Computed values

At the HSE06 level, a neutral Se vacancy (site 3 of 3) in a sheet of Hf2Pt2S3Se5 (36-atom cell) shows a calculated maximum gap around the Fermi energy of 0.863 eV and a calculated energy gap between occupied and unoccupied states of 0.650 eV.

At the HSE06 level, GeSi5 in Pmm2 shows a calculated maximum gap around the Fermi energy of 1.050 eV and a calculated energy gap between occupied and unoccupied states of 1.050 eV.

According to HSE06, the V_P^{×} defect (site 4 of 4) in In2GaP3 in P-4m2 (24-atom cell) has a calculated maximum gap around the Fermi energy of 0.934 eV and a calculated energy gap between occupied and unoccupied states of 0.000 eV.

According to HSE06, the Sn_Pb defect (site 3 of 4) in ordered PbSe0.25Te0.75 in Pm (1 in 16) has a calculated maximum gap around the Fermi energy of 0.730 eV and a calculated energy gap between occupied and unoccupied states of 0.730 eV.

According to LDA, the Sn_Ta defect in monoclinic LaTaO4 in P2_1/c (25% Sn) has a calculated maximum gap around the Fermi energy of 3.610 eV and a calculated energy gap between occupied and unoccupied states of 0.000 eV.

At the PBEsol+U level, the Ga_Co defect in CoB2O4 in C2/c (25% Ga) (remark: not the ground state; doubtful) shows a calculated maximum gap around the Fermi energy of 1.395 eV.

At the PBEsol level, In3Ga2Al3N8 in Cmm2 shows a calculated maximum gap around the Fermi energy of 1.110 eV and a calculated energy gap between occupied and unoccupied states of 1.110 eV.

At the GW (G0W0@PBEsol) level, a 2D slab of Sc2Se3 shows a calculated maximum gap around the Fermi energy of 2.883 eV and a calculated energy gap between occupied and unoccupied states of 2.883 eV.